DFT results

Compound	Space group	Case	Theory	Remark	Result
AsSn3Te2	-	(110) thin film, thickness t ≈ 12 Å (ordered-cell indices), Hf substitution at the outermost Sn sites	HSE12s	-	IP 3.89 eV
AgPt(010)	Pmmn	7.1 Å thick film	HSEsol+SOC	-	calculated VBM–CBM gap 0.00 eV
AuCNi3	Pm-3m	-	GGA-PBEsol	-	mean density of states in a window of roughly ±0.4 eV centred on EF 0.905 states/eV per atom; spin polarisation in the vicinity of the Fermi level -8.52 %; maximum spin magnetic moment on a single atom 0.158 μ_B
RuB	I41md	-	PET-MAD-S 1.6 (machine-learned potential)	-	volume 10.1 Å3/atom
HfNbZn8Zr2	Cm	neutral Hf-on-Zn antisite (Hf_{Zn}) (site 3 of 4), 36 atoms/cell	vdW-DF3-opt2	-	mean density of states in a window of roughly ±0.4 eV centred on EF 0.863 states/eV per atom
Na4CdAs2	R-3m	(11-20) surface, 5.1 Å film	HSE	-	IP 3.44 eV
F6HfMn	Fm-3m	neutral Hf interstitial (Hf_{i}), 32 atoms/cell	GGA-PBEsol	-	calculated HOMO-LUMO gap 0.000 eV
As2K3Na2Rb	P3m1	neutral Na vacancy (V_{Na}) (site 2 of 2), pure-element reservoirs, 32-atom supercell	r2SCAN+rVV10	-	formation enthalpy 1.41 eV
Al2NiSr(11-20)	R-3m	6.3 Å thick film	r²SCAN	-	⟨dNN⟩ 2.618 Å; slab thickness between the outermost nuclei 4.719 Å; shortest interatomic contact 2.333 Å
Al3CuNb2	P63/mmc	-	DFT-LDA	doubtful: it includes the strain energy of another functional's geometry	E_form -0.40 eV atom⁻¹
Cu3MgSr3	P21/m	neutral Sr vacancy (V_{Sr}) (6-fold site), pure-element reservoirs, 28-atom supercell	r²SCAN	-	formation enthalpy 1.73 eV
Cs2KI3	P-3m1	(11-20) surface, 5.2 Å film	GGA-PBEsol	-	IP 5.44 eV
Cu2O3	Fdd2	(110) surface, 11.2 Å film	GGA-PBEsol	-	E_vac − EF 6.89 eV
AlGaScZn	Pmmm	Ti atom occupying a Sc lattice site (Ti_{Sc}), 1 of 8 replaced	GGA-PBEsol	-	mean density of states in a window of roughly ±0.4 eV centred on EF 0.318 states/eV per atom
CdZn3Se3Te	R3m	neutral Zn-on-Te antisite, 32-atom cell	LC-ωPBE	doubtful	calculated widest band gap in the vicinity of the Fermi level 5.170 eV
K2N2O5	P1	neutral K vacancy (V_{K}) (6-fold site), 54 atoms/cell	r²SCAN	-	cell spin magnetic moment 1 μ_B; maximum spin magnetic moment on a single atom 0.100 μ_B
AlIrRhZn	F-43m	Pt atom occupying a Rh lattice site (Pt_{Rh}), 1 of 8 replaced	r2SCAN+rVV10	doubtful	substitution energy E_sub -0.22 eV
Ni4SnSiO8	F-43m	-	DFT-LDA	doubtful: it includes the strain energy of another functional's geometry	E_form -1.42 eV atom⁻¹
Bi2GeTe4	R-3m	Ti atom occupying a Bi lattice site (Ti_{Bi}), 1 of 8 replaced	r2SCAN+rVV10	-	cell spin magnetic moment 1 μ_B; maximum spin magnetic moment on a single atom 1.002 μ_B
RbCaCl3 (rubidium calcium chloride)	P4/mbm	(101) surface, 6.5 Å thick film	GGA-PBEsol	-	IP 5.91 eV
AgBi3O4Br2	Amm2	Pb substituting for Bi (site 2 of 3), 1 in 9	r²SCAN	-	substitution energy E_sub 1.05 eV
Au2Mg4Sn(10-11)	R-3m	11.9 Å thick film	GGA-PBEsol	-	mean density of states in a window of roughly ±0.2 eV centred on EF 0.360 states/eV per atom
FeNiPt	Cmcm	-	MACE-MPA-0 (machine-learned potential)	-	volume 13.1 Å3/atom
W2CoPt	I4/mmm	(100) surface, 7.5 Å film	HSE03+SOC	doubtful: it includes the strain energy of another functional's geometry	surface energy per unit area 3.27 J/m²
Ni3Pt3Al2	Fmmm	-	GGA-PBEsol	-	calculated VBM–CBM gap 0.00 eV
In3IrRh2	Cmmm	-	PET-OMat-S (machine-learned potential)	-	lowest zone-centre optic mode frequency (negative when imaginary) 77.67 cm-1
AsBiS6Sr	P312	-	PET-OMAD-S (machine-learned potential)	-	incompressibility 44 GPa
MgHg3Zn2S6	Cm	-	optB88-vdW	-	calculated widest band gap in the vicinity of the Fermi level 0.655 eV; calculated HOMO-LUMO gap 0.655 eV
PPdSc	P-62m	-	r2SCAN-L	-	mean density of states in a window of roughly ±0.2 eV centred on EF 0.155 states/eV per atom
BiF6Rb3	R3	neutral F vacancy (V_{F}) (site 2 of 2), 30 atoms/cell	GGA-PBEsol	-	cell spin magnetic moment 1 μ_B; maximum spin magnetic moment on a single atom 0.164 μ_B
HfSe5	Cmcm	neutral Se vacancy (6-fold site), 36-atom cell, Hf-rich	BEEF-vdW	doubtful: it includes the strain energy of another functional's geometry	formation enthalpy 0.33 eV
Bi2KO4Rb	C2	-	GGA-PBEsol	-	volume 19.9 Å3/atom